Simulation summary

* MnGa2 [P4/mmm]: r2SCAN mass density 6.71 g/cm³, energy relative to the most stable decomposition products 25 meV per atom, E_coh 3.13 eV per atom, DOS at the Fermi level 0.38 per eV per atom
* monoclinic ordered In0.5Al0.5BO3 [C2]: r2SCAN magnetic moment per atom 0.00 μB/atom
* CaMo3P [R3m]: r2SCAN calculated E_gap 0.00 eV
* Sm3S4 [I-43d], (321) surface: r2SCAN surface formation energy 0.75 J/m²